Simulation summary

When Al3BiO6 (No. 6) is calculated with GGA-PBE, the hole mass (harmonic mean over directions) is 1.016 m_e.

We ran GGA-PBEsol on TaAlN2O (No. 12) (+2.4% biaxial strain parallel to (001)) and found that its hole mass (harmonic mean over directions) is 0.831 m_e, its energy relative to the unstrained cell is 18.21 meV/atom and its mean in-plane stress, positive in tension is 10.22 GPa.

When Ga2AlInS6 (No. 8) (+1.5% uniaxial deformation along [010], cell otherwise fixed) is calculated with GGA-PBEsol (remark: doubtful), the hole mass (harmonic mean over directions) is 0.946 m_e.

We ran r²SCAN on Zn3SeTe2 (No. 44) and found that its hole mass (harmonic mean over directions) is 0.250 m_e.

When GaInS2 (No. 186) is calculated with PBE+D3(BJ), the hole mass (harmonic mean over directions) is 0.312 m_e.

When Ga2BP3 (No. 44) (+1.5% biaxial strain parallel to (001)) is calculated with RPBE, the hole mass (harmonic mean over directions) is 0.247 m_e.

When Sn4S2SeTe (No. 6) is calculated with optB88-vdW, the hole mass (harmonic mean over directions) is 0.855 m_e, the shear modulus (Hill average) is 13.37 GPa, the Young's modulus (Hill average) is 33.80 GPa and the Poisson's ratio (Hill average) is 0.264.

When LuLaO3 (No. 156) is calculated with GGA-PBE (remark: doubtful), the hole mass (harmonic mean over directions) is 1.177 m_e.

When Pb2GeTe3 (No. 156) is calculated with GGA-PBEsol, the hole mass (harmonic mean over directions) is 0.159 m_e.

We ran r²SCAN+rVV10 on SbSI (No. 62) (strained +1.5% in shear between [010] and [100]) and found that its hole mass (harmonic mean over directions) is 0.534 m_e.

When Zn3CdO4 (No. 38) (in the MgZn3O4 lattice) is calculated with r²SCAN, the hole mass (harmonic mean over directions) is 0.424 m_e.

We ran r²SCAN on Ag3IBr2 (No. 164) and found that its hole mass (harmonic mean over directions) is 0.527 m_e, its shear modulus (Hill average) is 10.80 GPa, its Young's modulus (Hill average) is 29.90 GPa, its elastic constant C11 is 57.61 GPa and its elastic constant C12 is 35.86 GPa.

We ran LDA on GaAlO3 (Cm) (-1% biaxial strain in the (010) plane) and found that its hole mass (harmonic mean over directions) is 3.917 m_e.

We ran GGA-PBEsol on NaScSe2O6 (Pnma) (+6.75% shear strain between [010] and [100]) and found that its hole mass (harmonic mean over directions) is 1.824 m_e, its energy relative to the unstrained cell is 0.825 meV/atom and its shear stress is 0.930 GPa.

When InGa3B4O12 (R32) is calculated with GGA-PBE (remark: doubtful), the hole mass (harmonic mean over directions) is 3.528 m_e.

When GaCdInO4 (R3m) (at 7.5 GPa) is calculated with GGA-PBEsol (remark: doubtful), the hole mass (harmonic mean over directions) is 1.083 m_e.